Compound; Symmetry; Functional; Real part of the dielectric function at 633 nm; Absorptive part ε2 of the complex permittivity for 633 nm light
Ca2LaCu9; No. 166; DFT (r2SCAN); -8.8; 11